{"compound": "gaseous BiF⁻", "system": "doublet, anion of: bismuth monofluoride", "method": "ωB97X-D3(BJ)", "zero-point vibrational energy [eV]": 0.027, "vibrational wavenumber in the harmonic approximation [cm^-1]": 443}
{"compound": "gaseous SiH2FCl", "system": "name: chlorofluorosilane", "method": "ωB97X-D3(BJ)", "zero-point vibrational energy [eV]": 0.598, "lowest normal-mode frequency (harmonic) [cm^-1]": 249, "highest ν_harm [cm^-1]": 2316}
{"compound": "gaseous AlMeEt", "system": "name: ethyl(methyl)aluminium", "method": "ωB97X-D3(BJ)", "zero-point vibrational energy [eV]": 2.707}
{"compound": "gaseous InMe(Me-amd)", "system": "name: (N,N'-dimethylacetamidinato)(methyl)indium", "method": "ωB97X-D3(BJ)", "zero-point vibrational energy [eV]": 4.536}